Simulation summary

formula, case, method, remark, result
6-atom Au cluster on bare Ti-terminated TiN(111), "lowest-energy structure found, unreacted with the surface", PBEsol, "the same calculation in r2SCAN+rVV10 missed its lab check; includes a change of the slab's own moment; a larger cell may hold a lower, longer shape; the program warned about an electronic state; the slab's magnetism may be an artefact", E_(N−1) + E_1 − E_N (adsorbed clusters and isolated adatom) 0.16 eV
SiO2 on the Si3N4 substrate in model 2, N atom (bonded to 3 Si at 1.70 to 1.84 Å; 1.7 Å from the defect's centre; 1.3 Å into the amorphous Si3N4 from the interface) at a Si dangling bond (backed by three N) (charge +1; 2.5 Å into the amorphous Si3N4 from the interface) in a stack, HSE06, one small model of the interface, "q_N (IAO, ground state) -1.06 e"
"wurtzite GaN with Sc on 33.3% of the cation sites, with the dopants filling whole columns along c", "stress-free, Ga32Sc16N48 cell, single domain", LDA, the same calculation in r2SCAN+rVV10 missed its lab check, "piezoelectric modulus d33 11.1 pm/V; piezoelectric modulus d31 -4.5 pm/V; piezoelectric modulus d15 -4.0 pm/V; piezoelectric strain coefficient d33,f of a laterally clamped film, along c 6.54 pm/V"
lead at the Σ7 (321)[-111] symmetric tilt grain boundary in fcc aluminum, "on an Al site at a distance of 2.1 Å from the grain boundary plane, 1 solute atom per 1.19 nm² of boundary", r²SCAN, this method missed its lab check, energy of the segregated solute minus that of the solute on a substitutional site in bulk Al -0.76 eV
gas-phase reaction WOI3 → WOI2 + I, -, rev-vdW-DF2//PBE0-D3(BJ), not checked against measurements, "heat of reaction, ΔH, at 298 K 260.8 kJ/mol"
amorphous form of Ga2O3, "O atom (of a hydroxyl; neighbours Ga at 1.89 Å (which has 4 O), Ga at 1.94 Å (5 O); H at 0.998 Å; 1.0 Å from the defect) at an O vacancy holding two H (charge +2; as one H on metal and a hydroxyl; the missing O was bonded to 3 Ga; nearest metals Ga at 1.8 Å, Ga at 1.9 Å, Ga at 2.2 Å, Ga at 2.8 Å and Ga at 2.9 Å)", HSE06 ΔSCF on r2SCAN geometries, "a learned potential made the glass; without the cell's charged background, about 0.2 eV higher per unit of positive charge", O 1s BE shift vs. mean O BE of the defect-free film 1.14 eV
reaction Ti(N(CH3)2)* → Ti(CH3NCH2)* + H* on Si/Ti-terminated Ti5Si3(0001), -, harmonic transition-state theory on RPBE//rev-vdW-DF2, the program warned about an electronic state; its magnetic state may differ from rev-vdW-DF2's, log10 of the rate constant of the forward reaction in s⁻¹ at 200 °C 12.7; log10 of the rate constant of the forward reaction in s⁻¹ at 300 °C 12.7; log10 of the rate constant of the forward reaction in s⁻¹ at 400 °C 12.8
"fluorinated monoclinic HfO2(-111), with 18.3 F per nm²", "I atom (bonded to Hf of the surface) of reacted HfI4 (split into HfI3 (on F) and I (on Hf)), coverage 0.76 per nm²", HSE06 ΔSCF on r2SCAN+rVV10 geometries, "its lab check passed, but had no case like this; the surface is metastable, as it has a lower form; other products may be lower", I 3d5/2 core-electron binding energy (CEBE) from the adsorbate-free substrate's vacuum level on a scale anchored to one measured line 625.23 eV